Simulation summary

rev-vdW-DF2 predicts that NaMgCuSe₂ [No. 13] has a m_e* of 0.34 mₑ. HSE gives Sn₄GeSe₆ [No. 12] a calculated band gap E_g of 0.00 eV. BLYP+D3(BJ) gives SrCa3SiGeO8 [C2] a V/N of 14.1 Å^3/atom. PET-OMat-S (machine-learned potential) predicts that Sr₄As₂N [No. 139] has an isotropic shear modulus μ (Hill approximation) of 21.76 GPa, a Young's modulus (Voigt–Reuss–Hill average) of 55.81 GPa, a C11 of 66.23 GPa, a C12 of 31.75 GPa, a C13 of 28.31 GPa and a C33 of 76.00 GPa. PET-OMat-S (machine-learned potential) gives ScPdNi₄ [No. 216] a V/N of 12.9 Å^3/atom. PBEsol+D3 gives CuAlTe₂ [No. 122] (-2.4% (001) biaxial strain) a V/N of 26.1 Å^3/atom. revTPSS predicts that SrMgAsH [No. 156] has a hole effective mass (harmonic mean over directions) of 0.439 mₑ. r2SCAN+D3(BJ)-ATM predicts that TiPd₂In [No. 123] has an E_f of -0.61 eV/atom. GW (G0W0 from HSE06) gives BaBi₂S₂O₄ [No. 5] a calculated band gap E_g of 2.53 eV. BEEF-vdW predicts that Ir₂PtNiAl₂ [No. 99] has a density of electronic states g(E) within roughly 0.2 eV on either side of the Fermi level of 0.755 states/eV per atom, an isotropic shear modulus μ (Hill approximation) of 90.42 GPa, a Young's modulus (Voigt–Reuss–Hill average) of 237.1 GPa, a C11 of 305.4 GPa, a C12 of 146.4 GPa and a C13 of 177.9 GPa. AM05 gives Na2LiRhH6 [P-3m1] (+1.6% biaxial strain in the (0001) plane, other dimensions held) an elastic strain energy of 0.820 meV atom⁻¹ and a ⟨σ_∥⟩ (tension positive) of 0.840 GPa. LDA predicts that Ag2CdSiS2Te2 [Fmm2] has a density of electronic states g(E) within roughly 0.4 eV on either side of the Fermi level of 0.079 states/eV per atom and a highest Gamma-point phonon wavenumber of the calculated cell of 450.9 cm-1. r²SCAN gives Ta₅NbN₆ [No. 174] (remark: doubtful) a density of electronic states g(E) within roughly 0.4 eV on either side of the Fermi level of 0.093 states/eV per atom. r²SCAN predicts that BaSrGe [No. 216] has an E_f of -0.61 eV/atom. r²SCAN gives HfGaGe [No. 74] a density of electronic states g(E) within roughly 0.2 eV on either side of the Fermi level of 0.497 states/eV per atom, a polarization-averaged intraband plasma energy of 4.719 eV and a ⟨ρλ⟩ (orientational average) of 13.01 10⁻¹⁶ Ω m². WC predicts that CaSnTe₂ [No. 123] has a calculated band gap E_g of 0.29 eV.